DFT results

Formula, System, Method, Remark, ¹¹⁵In nuclear quadrupole coupling constant (C_Q) [MHz]
glassy InGaZnO₄, "In atom (bonded to 6 O; to 5 O without the defect; 2.60 Å from the defect) at interstitial H (charge +1; as a hydroxyl; nearest metals In at 2.6 Å, In at 2.6 Å, In at 2.8 Å, Ga at 3.3 Å and In at 3.3 Å)", LAK on r2SCAN geometries, "such values missed their lab check, which had only other elements; a learned potential made the glass", 78